r²SCAN ΔSCF on r²SCAN+rVV10 geometries gives a surface Co atom (bonded to 9 Co, and to I of the adsorbate; 0.1 Å above the adsorbate-free surface's top heavy atom; one of 4 alike) beside intact adsorbed SiH2I2 on pristine cobalt (0001) substrate (θ = 1.19 nm⁻²) (remark: its lab check passed, but had no case like this; at best metastable, as a reacted form is lower; about the mean of a spin-split line) a Co 2p3/2 relative binding energy (substrate line set to zero) of -0.14 eV, an initial-state contribution to the Co 2p3/2 core-level shift relative to the substrate peak of -0.20 eV and a final-state term of ΔEB(Co 2p3/2) relative to the substrate peak of 0.06 eV.